DFT results

At the r2SCAN meta-GGA level, Cs2CeUSe6 (Fm-3m) shows a r2SCAN-calculated gap in the absence of spin-orbit effects of 0.39 eV.